Compound & Symmetry & Functional & Result \\
\hline
SrZn2As2 & P-3m1, trigonal & WC & calculated band-gap energy 0.25 eV \\
YSc3Al3N7 & I4mm & DFT-PBE & volume per atom 10.9 Å3/atom \\